Cr5O8 (space group F-43m) was studied in r²SCAN, where its formation energy equals -2.23 eV per atom.
KRuO4F (space group R3) was studied in HSE, where its calculated band gap equals 3.00 eV.
PBrCl2 (space group Pnma) was studied in r²SCAN+D4, where its strongest Raman line above 50 cm⁻¹ equals 471 cm⁻¹, its scattering efficiency of the strongest Raman line above 50 cm⁻¹ equals 248.5 10⁻⁹ per cm and steradian, its scattering efficiency of all the Raman lines above 50 cm⁻¹, longitudinal ones aside equals 1235.6 10⁻⁹ per cm and steradian, its share of the strongest Raman line in the area of all above 50 cm⁻¹, longitudinal ones aside equals 20 % and its highest vibration at Γ, without the longitudinal shift equals 490 cm⁻¹.
NiCrVO5 (space group C2/c) was studied in r²SCAN, where its calculated least direct gap equals 1.32 eV.